Calculations on an iron dopant on a cobalt site (site 2 of 2) in ordered Hf₁.₅Zr₁.₅Co₂Si₃ in Amm2 (1 of 12 replaced) with r²SCAN yield a substitutional energy of 0.62 eV.
With GGA-PBEsol, we obtain for a neutral iridium-on-nickel antisite defect in MgIr₄NiGa₂ in P4/mmm (32-atom supercell, elemental reference states) a formation energy E_f of 1.13 eV.
Calculations on a neutral vacant sulfur site (next to 3 In) in ordered In₀.₇₅Ga₀.₂₅Se₀.₂₅S₀.₇₅ in Pm (supercell of 32 atoms) with r2SCAN+D3(BJ)-ATM (remark: doubtful: it relaxed to a cell whose proportions differ from the given one's by over 8%) yield a calculated largest eigenvalue gap in the neighborhood of the Fermi level of 1.346 eV and a calculated highest occupied to lowest unoccupied eigenvalue gap of 1.346 eV.
Calculations on SrMgO₂ in P3₁21 with HSEsol yield an elastic Debye temperature θD of 441.2 K.
Calculations on a tungsten dopant on a zinc site in LiNbO3-type ZnTiO₃ (1 of 8 replaced) with GGA-PBEsol yield a substitutional energy of 1.66 eV.
Calculations on a neutral vacant sulfur site (site 1 of 2) in ordered PbS₀.₇₅Se₀.₂₅ in Pmm2 (supercell of 32 atoms) with vdW-DF-cx yield a calculated highest occupied to lowest unoccupied eigenvalue gap of 0.000 eV.
Calculations on the (010) surface of ScAlTa2O8 in Cmmm (10.1 Å film) with r2SCAN+rVV10 yield a surface energy of 0.82 J/m².
Calculations on a neutral vacant boron site (site 1 of 3) in Ti₂B₃ in Cmcm (B-rich limit, 50-atom supercell) with r²SCAN yield a formation energy E_f of 3.66 eV.
With PET-OMat-S (machine-learned potential), we obtain for WNi2 in Immm a min. optical phonon freq. at Γ (imag. as negative) of 144.6 cm-1.
With vdW-DF-C09, we obtain for the (010) surface of V₃Cu in Cmmm (t_film = 7.8 Å) (remark: doubtful: it includes the strain energy of another functional's geometry) a surface energy of 2.83 J/m².
Calculations on the (001) surface of CaAg₄P₂ in P4₂/mnm (t_film = 10.2 Å) with GGA-PBEsol yield a calculated VBM–CBM gap of 0.00 eV.
With r2SCAN+D3(BJ), we obtain for a sheet of Te₂As₂Se in R-3m (1 layer thick) a calculated VBM–CBM gap of 0.99 eV. Experiment gives bulk Te2As2Se (amorphous) an optical gap of 0.83 eV (298 K, glass; edge at 15% transmission, 0.178 cm thick (absorption about 8 cm-1), optical transmission).
With r²SCAN, we obtain for an yttrium dopant on a strontium site in SrAuP in P2₁3 (1 of 8 replaced) a calculated largest eigenvalue gap in the neighborhood of the Fermi level of 0.749 eV and a calculated highest occupied to lowest unoccupied eigenvalue gap of 0.000 eV.
Calculations on a neutral vacant copper site in YV₄Cu₃O₁₂ in Im-3 (supercell of 40 atoms) with HSE (remark: doubtful) yield a cell spin magnetic moment of 3 μB and a maximum site-projected spin moment of 0.966 μB.
With LDA, we obtain for a (110) film of Cr₄Al (around 9 Å thick, {310} surface in the parent cubic setting, substitutional Mo on the outermost Cr sites) an E_vac − EF of 4.01 eV.
With HSE, we obtain for a calcium dopant on a mercury site in cinnabar HgTe (16.7% Ca-doped) a calculated largest eigenvalue gap in the neighborhood of the Fermi level of 1.514 eV and a calculated highest occupied to lowest unoccupied eigenvalue gap of 1.514 eV. Experimentally, undoped HgTe (F-43m) has a band gap of 0.0 eV (300 K).
With r²SCAN, we obtain for a strontium dopant on a scandium site in CaScCuS₃ in Cmcm (1 of 6 replaced) a substitutional energy of 1.63 eV.
Calculations on the (010) surface of Pt₃Cu₇ in C2/m (t_film = 7.5 Å) with PET-OMat-S (machine-learned potential) yield a surface energy of 1.73 J/m².
With vdW-DF-cx, we obtain for a tungsten dopant on a niobium site (4-fold site) in Nb₅Si₃ in Fmmm (1 of 20 replaced) an electronic DOS in a window of about ±0.4 eV centered on the Fermi energy of 0.462 states/eV per atom.
With r²SCAN, we obtain for Ir₃Fe₄ in I4/mmm a magnetization M of 1.95 Bohr magnetons per atom.
Calculations on a neutral vacant sulfur site in ZrAsS in C2/m (supercell of 30 atoms) with r²SCAN yield an electronic DOS in a window of about ±0.4 eV centered on the Fermi energy of 0.211 states/eV per atom.
With r²SCAN, we obtain for Pd substituting for Cu (next to 4 Cr and 8 Pt) in CrPt4Cu3 in C2/m (1 in 12) an electronic DOS in a window of about ±0.4 eV centered on the Fermi energy of 0.671 states/eV per atom, a cell spin magnetic moment of 12.56 μB and a maximum site-projected spin moment of 3.059 μB.
With MACE-MPA-0+D3(BJ) (machine-learned potential), we obtain for a neutral S vacancy (site 4 of 7) in Mo4S7Te in P3m1 (36-atom cell, from the pure elements) a formation energy E_f of 3.09 eV.
With r2SCAN+SOC, we obtain for BaMgS2 in Pnma a hole eff. mass (directional harmonic avg.) of 0.787 m₀.